DFT results

Crystal	System	Functional	Remark	Bond dissociation energy at 0 K [eV]
the gas-phase dissociation OEt → HCHO + CH3	parent molecule: ethoxyl radical	PBE0-D3(BJ)//ωB97X-D3(BJ)	not checked against measurements; a structure keeps a stray imaginary mode	0.76
gas-phase dissociation InMe2(NSi2H6) → InMe2 + NSi2H6	-	PBE0-D3(BJ)//ωB97X-D3(BJ)	not checked against measurements	3.55
gas-phase dissociation SiMe(OEt)3 → SiMe(OEt)2 + OEt	-	PBE0-D3(BJ)//ωB97X-D3(BJ)	not checked against measurements; a structure keeps a stray imaginary mode	4.91
gas-phase WSCl4 fragmenting into WCl4 and atomic sulfur	-	B2GP-PLYP-D3(BJ)//ωB97X-D3(BJ)	not checked against measurements	4.45
the gas-phase dissociation (CF3)2CHOH → CF3CH(O)CF3 + H	parent molecule: hexafluoroisopropanol	r2SCAN-D4//ωB97X-D3(BJ)	not checked against measurements	4.42
gas-phase dissociation IrCp(NCMe) → IrCp + MeCN	NCMe: acetonitrile	ωB97M-V//ωB97X-D3(BJ)	not checked against measurements	1.68
the gas-phase dissociation IrCl(PF3)2 → IrCl(PF3) + PF3	-	PBE0-D3(BJ)//ωB97X-D3(BJ)	not checked against measurements; includes a large, rough spin-orbit shift	2.62
gas-phase dissociation ZrF4(py) → ZrF3(py) + F	py: pyridine	r2SCAN-D4//ωB97X-D3(BJ)	not checked against measurements	6.35
gas-phase dissociation BCl(NEt2) → B(NEt2) + Cl	-	r2SCAN-D4//ωB97X-D3(BJ)	not checked against measurements	4.14
the gas-phase dissociation ZrMeCl → ZrCl + CH3	-	CCSD(T)//ωB97X-D3(BJ)	not checked against measurements; a ground state's spin is unsure	3.17
gas-phase Rh(OH)2 fragmentation yielding Rh(OH) and OH	-	PBE0-D3(BJ)//ωB97X-D3(BJ)	not checked against measurements	3.31
gas-phase dissociation ZnEt(tBu) → Zn(tBu) + C2H5	-	PBE0-D3(BJ)//ωB97X-D3(BJ)	not checked against measurements	2.53